Co6CuP4 (space group P-6m2) by r2SCAN+SOC → magnetic anisotropy constant -0.024 MJ/m³, magnetic anisotropy energy -0.0060 meV per magnetic atom
NbMoNi14 (space group P4/mmm) by r2SCAN+SOC → magnetic anisotropy constant 0.21 MJ/m³, magnetic anisotropy energy 0.059 meV per magnetic atom
Fe3Pd4Pt (space group Pmma) by r2SCAN+SOC → magnetic anisotropy constant 0.14 MJ/m³, magnetic anisotropy energy 0.032 meV per magnetic atom, magnetic anisotropy field 0.30 T, magnetic hardness parameter 0.36, bound on the energy product 205 kJ/m³
ScMn2Pd9 (space group P4/mmm) by r2SCAN+SOC → magnetic anisotropy constant -0.096 MJ/m³, magnetic anisotropy energy -0.054 meV per magnetic atom
Mn5Al (space group Cmmm) by r2SCAN+SOC → magnetic anisotropy constant 0.047 MJ/m³, magnetic anisotropy energy 0.0052 meV per magnetic atom
Ni2Pt2Cu (space group Immm) by r2SCAN+SOC → magnetic anisotropy constant 0.74 MJ/m³, magnetic anisotropy energy 0.15 meV per magnetic atom, magnetic anisotropy field 4.6 T, magnetic hardness parameter 2.41, bound on the energy product 32 kJ/m³
Fe4CuZn4 (space group I4/mmm) by r2SCAN+SOC → magnetic anisotropy constant -1.15 MJ/m³, magnetic anisotropy energy -0.20 meV per magnetic atom
V2Pd3Pt (space group Pmm2) by r2SCAN+SOC → magnetic anisotropy constant 1.35 MJ/m³, magnetic anisotropy energy 0.36 meV per magnetic atom
CrMnCo2 (space group I4/mmm) by r2SCAN+SOC → magnetic anisotropy constant -1.14 MJ/m³, magnetic anisotropy energy -0.085 meV per magnetic atom
BaGd2PdO5 (space group P4/mbm) by r2SCAN+SOC → magnetic anisotropy constant 0.067 MJ/m³, magnetic anisotropy energy 0.027 meV per magnetic atom
Li3GdSb2 (space group P-3m1) by r2SCAN+SOC → magnetic anisotropy constant 0.14 MJ/m³, magnetic anisotropy energy 0.11 meV per magnetic atom
Cr2RhIr5 (space group Amm2) by r2SCAN+SOC → magnetic anisotropy constant 0.14 MJ/m³, magnetic anisotropy energy 0.046 meV per magnetic atom
Cr2FeRh9 (space group P4/mmm) by r2SCAN+SOC → magnetic anisotropy constant -0.52 MJ/m³, magnetic anisotropy energy -0.18 meV per magnetic atom
Ti5VCo4 (space group P4/mmm) by r2SCAN+SOC → magnetic anisotropy constant -0.12 MJ/m³, magnetic anisotropy energy -0.020 meV per magnetic atom
ZrFe2B2 (space group I4/mmm) by r2SCAN+SOC → magnetic anisotropy constant 0.82 MJ/m³, magnetic anisotropy energy 0.14 meV per magnetic atom, magnetic anisotropy field 2.4 T, magnetic hardness parameter 1.17, bound on the energy product 149 kJ/m³
FeRh3Ga2 (space group P-3m1) by r2SCAN+SOC → magnetic anisotropy constant -0.64 MJ/m³, magnetic anisotropy energy -0.32 meV per magnetic atom
Mn3Ni4Sn (space group R-3m) by r2SCAN+SOC → magnetic anisotropy constant -1.13 MJ/m³, magnetic anisotropy energy -0.11 meV per magnetic atom
MnIr3 (space group I4/mmm) by r2SCAN+SOC → magnetic anisotropy constant -7.10 MJ/m³, magnetic anisotropy energy -2.5 meV per magnetic atom
Mn3CAs (space group Cmcm) by r2SCAN+SOC → magnetic anisotropy constant 0.013 MJ/m³, magnetic anisotropy energy 0.0017 meV per magnetic atom
LaYMn4Ge4 (space group P4/mmm) by r2SCAN+SOC → magnetic anisotropy constant 0.54 MJ/m³, magnetic anisotropy energy 0.16 meV per magnetic atom
MoFe2Ge3 (space group Pmc21) by r2SCAN+SOC → magnetic anisotropy constant 0.23 MJ/m³, magnetic anisotropy energy 0.062 meV per magnetic atom, magnetic anisotropy field 0.98 T
ZrV4Ru5 (space group P4/mmm) by r2SCAN+SOC → magnetic anisotropy constant 0.044 MJ/m³, magnetic anisotropy energy 0.019 meV per magnetic atom
Ni6RuPt (space group P4/mmm) by r2SCAN+SOC → magnetic anisotropy constant 3.40 MJ/m³, magnetic anisotropy energy 0.29 meV per magnetic atom, magnetic anisotropy field 9.4 T, magnetic hardness parameter 2.27, bound on the energy product 165 kJ/m³
TiCo4Zn3 (space group I4/mmm) by r2SCAN+SOC → magnetic anisotropy constant 1.32 MJ/m³, magnetic anisotropy energy 0.20 meV per magnetic atom
MnH2I2 (space group C2/m) by r2SCAN+SOC → magnetic anisotropy constant 0.0012 MJ/m³, magnetic anisotropy energy 0.0010 meV per magnetic atom
CuCrHfSe4 (space group Imma) by r2SCAN+SOC → magnetic anisotropy constant 0.0069 MJ/m³, magnetic anisotropy energy 0.0066 meV per magnetic atom
La2FeCuC (space group P4/mmm) by r2SCAN+SOC → magnetic anisotropy constant -0.25 MJ/m³, magnetic anisotropy energy -0.17 meV per magnetic atom
Sc2Ni3Rh3 (space group Pmmm) by r2SCAN+SOC → magnetic anisotropy constant 0.25 MJ/m³, magnetic anisotropy energy 0.034 meV per magnetic atom, magnetic anisotropy field 2.4 T, magnetic hardness parameter 2.10, bound on the energy product 14 kJ/m³
Sc4FeAg3 (space group P4/mmm) by r2SCAN+SOC → magnetic anisotropy constant -0.12 MJ/m³, magnetic anisotropy energy -0.12 meV per magnetic atom
TaNi5Pt6 (space group Cmmm) by r2SCAN+SOC → magnetic anisotropy constant 1.43 MJ/m³, magnetic anisotropy energy 0.29 meV per magnetic atom, magnetic anisotropy field 11 T, magnetic hardness parameter 4.10, bound on the energy product 21 kJ/m³
CaCo2Zn9 (space group I41/amd) by r2SCAN+SOC → magnetic anisotropy constant -0.0047 MJ/m³, magnetic anisotropy energy -0.0026 meV per magnetic atom
TiFe6Ga (space group Cmmm) by r2SCAN+SOC → magnetic anisotropy constant 0.24 MJ/m³, magnetic anisotropy energy 0.025 meV per magnetic atom, magnetic anisotropy field 0.38 T, magnetic hardness parameter 0.35, bound on the energy product 363 kJ/m³